Simulation summary

A self-trapped hole polaron in C16H6O8Pb2 (C2/m, No. 12) was studied in r2SCAN+rVV10 (remark: no self-trapped carrier was found), where its polaron binding energy equals 0.00 eV.